Computed values

compound; space group; theory; direct absorption edge (α = 1 μm⁻¹) [eV]; theoretical absorption onset relative to the band gap [eV]; direct absorption edge (α = 10 μm⁻¹) [eV]; direct optical absorption coefficient α at λ = 589 nm [per μm]; limiting efficiency of a 0.5-micrometre-thick solar cell based on the direct absorption spectrum [%]
K3PbMg2Cl9; P-3m1; r²SCAN+rVV10 shifted to the HSE06 gap; 5.37; 0.20; 5.38; 0.00; 0.0